Calculated properties

Crystal  Space group  Functional  Remark  Formation energy [eV per atom]
KLi<sub>2</sub>AcBi<sub>2</sub>  P-3m1  r2SCAN meta-GGA  -  -0.86
Rb<sub>2</sub>NiH<sub>4</sub>  I4/mmm  PET-OMat-S (machine-learned potential)  -  -0.18
ordered In<sub>0.25</sub>Ga<sub>0.75</sub>Se<sub>0.875</sub>S<sub>0.125</sub>  Cm  PET-OMat-S+D3(BJ) (machine-learned potential)  -  -0.54
Mo<sub>2</sub>Co<sub>3</sub>Rh<sub>3</sub>  Pm  HSE06 hybrid DFT  doubtful: it includes the strain energy of another functional's geometry  -0.10